According to r²SCAN, TlCrGeSeS3 [P-1, no. 2] has a net moment of 0.00 μB/atom. According to PBEsol, Lu2Sc3O7 [C2/m] has a net moment of 0.00 μB/atom.